Simulation summary

We ran GGA-PBEsol on TiTaCo2Al8 (space group Imm2) and found that its density of states within about 0.4 eV of the Fermi level is 0.659 states/eV per atom, its spin polarisation near the Fermi level is 0.72 % and its largest spin moment on one atom is 0.235 μB.
We ran GGA-PBE on a two-dimensional crystal of Tl3Ga3S2Se4 (remark: doubtful) and found that its ionization potential is 5.71 eV.